Calculated properties

[PBEsol] CaNiZnP2 (I-4m2, tetragonal), silver incorporated on the nickel sublattice, on 1 of 5 sublattice sites: DOS within ~0.4 eV of E_F = 0.388 states/eV per atom